Computed values

We ran r2SCAN meta-GGA on MnFe2AlC (C2/m) and found that its EFG V<sub>zz</sub> (Mn) is -10.8 ×10²¹ V/m², its manganese electric field gradient (EFG) asymmetry parameter is 0.25, its magnitude of e²qQ/h at the Mn site is 85.9 MHz, its highest Mn NQR frequency is 25.5 MHz, its EFG V<sub>zz</sub> (Fe) is -9.04 ×10²¹ V/m² and its iron electric field gradient (EFG) asymmetry parameter is 0.35.
When UYK<sub>2</sub>S<sub>4</sub> (P2/m) is calculated with r2SCAN+rVV10, the EFG V<sub>zz</sub> (Y) is 1.81 ×10²¹ V/m² and the yttrium electric field gradient (EFG) asymmetry parameter is 0.07.
When RhNi<sub>2</sub>Co (Ama2) is calculated with r2SCAN meta-GGA, the EFG V<sub>zz</sub> (Co) is 1.92 ×10²¹ V/m², the cobalt electric field gradient (EFG) asymmetry parameter is 0.05, the magnitude of e²qQ/h at the Co site is 19.5 MHz, the highest Co NQR frequency is 4.17 MHz, the EFG V<sub>zz</sub> (Rh) is 0.81 ×10²¹ V/m² and the rhodium electric field gradient (EFG) asymmetry parameter is 0.37.
When AlFe<sub>3</sub> (I4/mmm) is calculated with r2SCAN meta-GGA, the EFG V<sub>zz</sub> (Al) is 0.27 ×10²¹ V/m², the aluminum electric field gradient (EFG) asymmetry parameter is 0.00, the magnitude of e²qQ/h at the Al site is 0.974 MHz and the highest Al NQR frequency is 0.292 MHz.
When Cu<sub>2</sub>SrBaGe<sub>2</sub> (P-3m1) is calculated with r2SCAN meta-GGA, the EFG V<sub>zz</sub> (Ge) is -4.22 ×10²¹ V/m², the germanium electric field gradient (EFG) asymmetry parameter is 0.00, the magnitude of e²qQ/h at the Ge site is 20.0 MHz and the highest Ge NQR frequency is 3.33 MHz.
When Mg<sub>2</sub>YSb<sub>2</sub> (P-3m1) is calculated with r2SCAN+rVV10, the EFG V<sub>zz</sub> (Y) is -0.43 ×10²¹ V/m², the yttrium electric field gradient (EFG) asymmetry parameter is 0.00, the EFG V<sub>zz</sub> (Mg) is -0.09 ×10²¹ V/m², the magnesium electric field gradient (EFG) asymmetry parameter is 0.00, the magnitude of e²qQ/h at the Mg site is 0.412 MHz and the highest Mg NQR frequency is 0.124 MHz.
We ran r2SCAN meta-GGA on Sr<sub>2</sub>Ge<sub>2</sub>Si (C2/m) and found that its EFG V<sub>zz</sub> (Si) is -3.69 ×10²¹ V/m² and its silicon electric field gradient (EFG) asymmetry parameter is 0.85.
When RhCoHf<sub>2</sub> (P4/mmm) is calculated with r2SCAN meta-GGA, the EFG V<sub>zz</sub> (Hf) is 3.01 ×10²¹ V/m², the hafnium electric field gradient (EFG) asymmetry parameter is 0.80, the magnitude of e²qQ/h at the Hf site is 245 MHz, the highest Hf NQR frequency is 49.0 MHz, the EFG V<sub>zz</sub> (Co) is -1.67 ×10²¹ V/m² and the cobalt electric field gradient (EFG) asymmetry parameter is 0.00.